First-principles data

Task: estimate the transition-state theory on rev-vdW-DF2//r²SCAN+rVV10 result for tetrakis(ethylmethylamido)hafnium adsorbed on surface-hydroxylated (-111)-oriented monoclinic HfO2 carrying 2.3 terminally bound and 2.3 bridged OH per nm² (supercell area of 1.31 nm²) (remark: not checked against measurements).
Answer: Arrhenius Ea for molecular desorption at 250 °C 1.57 eV, log10 of the rate constant for non-dissociative desorption in s⁻¹ at 150 °C 6.5, log10 of the rate constant for non-dissociative desorption in s⁻¹ at 250 °C 10.1 and log10 of the rate constant for non-dissociative desorption in s⁻¹ at 350 °C 12.5

Q: What does r²SCAN+rVV10 give for the reaction [CH3O]* + Mo(cht)(CO)3 → [CH3O]Mo(cht)(CO)2* + CO (Mo(cht)(CO)3 = tricarbonyl(cycloheptatriene)molybdenum) at a full inhibitor layer of trimethoxy(propyl)silane (bound by Si(nPr)(OMe)3 → SiC5H13O2* + CH3O*; 1.7 per nm²) on bare TiN(100) (1.78 nm² cell) (remark: a spectator ligand has slipped on or left its metal; an unconfirmed saddle)?
A: The reacting Mo-O distance at the transition state is 2.17 Å and the reacting Mo-C distance at the transition state is 3.49 Å.